Computed values

| crystal | space group | case | theory | remark | result |
|---|---|---|---|---|---|
| tetragonal LaRu<sub>2</sub>Al<sub>2</sub> | #139 | - | DFT (r2SCAN) | - | ρλ figure of merit for c-axis transport 9.948 10⁻¹⁶ Ω m² |
| tetragonal Y<sub>3</sub>Fe<sub>2</sub>Zn | #123 | - | DFT-PBEsol | doubtful: it relaxed to a cell whose proportions differ from the given one's by over 8% | volume 20 Å^3/atom |
| ScMnNi4 | F-43m | - | DFT (r2SCAN) | without LO-TO splitting | highest Γ-point phonon frequency 369 cm⁻¹ |
| rhombohedral La<sub>2</sub>Rh<sub>3</sub>Ge | #166 | -1.5% equibiaxial strain in (0001) | DFT (r2SCAN) | - | lattice strain Δd/d<sub>0</sub> of the (0001) planes 1.229 % |